Simulation summary

At the hybrid DFT (HSE06) level, the S_C–Cᵢ center in 4H-silicon carbide (4H polytype, charge +1, spin 1/2, on the hexagonal site of C, about C1 symmetry, nucleus: Si with 3 C at 1.80 to 1.85 Å and 1 S at 2.19 Å, 2.31 Å from the atom with the most spin) (remark: the isotropic part lacks core polarization) shows a principal ²⁹Si hyperfine value (smallest in size) of -50.7 MHz, a principal ²⁹Si hyperfine value (middle in size) of -53.3 MHz and a principal ²⁹Si hyperfine value (largest in size) of -68.2 MHz.